First-principles data

Q: What does rev-vdW-DF2 give for neutral antisite silicon on the titanium sublattice (Si(Ti)) in TiSiC2 (space group R3m) (28-atom cell)?
A: The calculated widest gap near the Fermi level is 1.415 eV and the calculated gap between filled and empty levels is 1.415 eV.

Q: What does DFT (PBE) give for oxygen on the nitrogen site (O(N)) (site 4 of 6) in AlGaN2 (space group Cm) (1 in 18)?
A: The calculated widest gap near the Fermi level is 2.437 eV and the calculated gap between filled and empty levels is 0.000 eV.

Q: What does HSE06@PBE give for Ge substituting for C (site 1 of 2) in SiCO4 (space group P1) (1 in 4)?
A: The calculated widest gap near the Fermi level is 7.205 eV and the calculated gap between filled and empty levels is 7.205 eV.

Task: estimate the mBJ result for a neutral Zr-on-Si antisite (site 3 of 3) in ZrSi5C6 (space group R3) (24-atom cell).
Answer: calculated widest gap near the Fermi level 1.783 eV and calculated gap between filled and empty levels 1.783 eV